Task: estimate the PET-MAD-S 1.6+D3(BJ) (machine-learned potential) result for SnS₂ [R-3m, #166] (-0.8% biaxial strain in the (0001) plane).
Answer: lowest q = 0 optical phonon frequency ν_opt (minus sign if imaginary) 23.38 cm-1

Q: What does PBEsol give for NiCuAg₂ [C2/m, #12]?
A: The N(E) within ~0.4 eV of E_F is 0.683 states/eV per atom, the spin polarization ratio near the Fermi energy is -18.72 %, the maximum phonon frequency at Γ (simulation cell) is 254.0 cm-1, the maximum spin magnetic moment on a single atom is 0.223 μB and the energy relative to the composition-weighted average of NiCu₃ and NiAg₃ in their R-3m forms is 94.08 meV per atom.

Q: What does LDA give for Ba4Li3AgP4 [Imm2] (remark: doubtful: it includes the strain energy of another functional's geometry)?
A: The formation enthalpy is -0.9 eV/atom.

Q: What does r²SCAN give for Sc2VAlN [P4/mmm]?
A: The ρ × λ (directional average) is 17.16 10⁻¹⁶ Ω m², the resistivity–mean free path product in the basal plane is 20.42 10⁻¹⁶ Ω m² and the c-axis resistivity scaling figure of merit (ρ_0λ) is 13.01 10⁻¹⁶ Ω m².

Task: estimate the PET-OMAD-S (machine-learned potential) result for ScNb2B6 [P6/mmm].
Answer: G_H 200.5 GPa, E_Hill 468.1 GPa, C11 540.2 GPa, C12 63.05 GPa, C13 147.8 GPa and C33 335.5 GPa

Task: estimate the MS0 result for ZrScAg₈ [P4/m, #83].
Answer: formation enthalpy -0.2 eV/atom

Task: estimate the r2SCAN+D3(BJ) result for NOIF₄ [I4cm, #108] (at 3 GPa).
Answer: volume per atom 14 Å³/atom

Task: estimate the r²SCAN result for CsRhSe₂ [R3m, #160].
Answer: reciprocal of the direction-averaged inverse hole effective mass 1.175 m_0